Q: What does r2SCAN give for a (100)-oriented surface of SrCu$_{2}$Sb$_{2}$ (strontium copper antimonide) (P4/nmm) (slab: large)?
A: The r2SCAN-calculated oxygen adsorption energy ΔE_O is -0.38 eV.

Q: What does r2SCAN give for a (110)-oriented surface of Mn-Co compound MnCo$_{7}$ (Im$\bar{3}$m) (slab: large)?
A: The r2SCAN-calculated oxygen adsorption energy ΔE_O is -0.535 eV.

Q: What does r2SCAN give for a (131)-oriented surface of PrNiGe$_{2}$ (praseodymium nickel germanide) (Cmcm)?
A: The r2SCAN-calculated oxygen adsorption energy ΔE_O is -1.02 eV, the r2SCAN-calculated carbon adsorption energy ΔE_C is 2.94 eV and the r2SCAN adsorption energy of C relative to that of O is 3.96 eV.

Task: estimate the r2SCAN result for a (100)-oriented surface of yttrium dodecaboride (YB$_{12}$) (Fm$\bar{3}$m) (slab: large).
Answer: r2SCAN-calculated oxygen adsorption energy ΔE_O -1.445 eV

Task: estimate the r2SCAN result for a (013)-oriented surface of Mn-Ni compound Mn$_{2}$Ni (Immm) (slab: large).
Answer: r2SCAN-calculated oxygen adsorption energy ΔE_O -1.459 eV

Q: What does r2SCAN give for a (01$\bar{1}$1)-oriented surface of RuIr$_{2}$Si$_{2}$ (ruthenium iridium silicide) (P$\bar{3}$m1)?
A: The r2SCAN-calculated oxygen adsorption energy ΔE_O is 0.27 eV, the CO adsorption energy (r2SCAN) is -2.15 eV and the r2SCAN adsorption energy of O relative to that of CO is 2.42 eV.

Q: What does r2SCAN give for the (112) surface of BaAuSn3 (I4mm)?
A: The r2SCAN-calculated oxygen adsorption energy ΔE_O is -0.007 eV, the OOH adsorption energy (r2SCAN) is 2.86 eV and the r2SCAN adsorption energy of O relative to that of OOH is -2.87 eV.

Task: estimate the r2SCAN result for Hf$_{2}$Ge (hafnium germanide) (I4/mcm).
Answer: r2SCAN-calculated oxygen adsorption energy ΔE_O -3.245 eV